crystal & symmetry & system & method & result \\
\hline
Ga1 N2 Ti3 & P63/mmc & (10-10) surface plane & r2SCAN meta-GGA & adsorption energy of O by r2SCAN -2.167 eV \\
Ba4 Ga1 Ge3 & Pmm2 & - & r2SCAN meta-GGA & density 5.16 g/cm³; energy above competing phases 21 meV/atom; cohesive energy 3.49 eV/atom; states at Fermi level 0.32 per eV per atom \\
Cu2 La1 Na2 Te4 & C2/m & (001) surface plane & the study of adsorption in HSE06 (starting from r²SCAN+rVV10's structures) & adsorption energy of H by HSE06 0.33 eV \\
Ga1 Rh4 Sc3 & R-3m & - & r2SCAN meta-GGA & bulk modulus 163 GPa \\
Mn3Fe4 & I4/mmm & (001) surface & BEEF-vdW, on RPBE's structures & adsorption energy of O by BEEF-vdW -1.22 eV \\
RbSnF3 & R-3 & - & G0W0 with spin-orbit coupling & calculated band gap 6.68 eV \\
N1 Sb1 Ti3 & Cmcm & (130) surface plane & r2SCAN meta-GGA & surface energy 1.09 J/m² \\
C3 Cd1 K1 N3 O3 & Pnma & - & r²SCAN+U, scaled to measurement & energy of Mn²⁺'s emission from r2SCAN+U 1.73 eV \\
La3Fe5O12 & Ia-3d & - & r2SCAN meta-GGA & density 5.72 g/cm³; energy above competing phases 5 meV/atom; cohesive energy 5.97 eV/atom \\
Li5 Mn6 O12 & P1 & - & r2SCAN meta-GGA & shear modulus 62 GPa; Young's modulus 154 GPa \\
anhydrite (CaSO4) & Cmcm & (100) surface plane & r²SCAN+rVV10 & surface energy 0.47 J/m² \\
Tc2 Ti1 W1 & Fm-3m & (211) surface plane & r2SCAN meta-GGA & work function 3.98 eV \\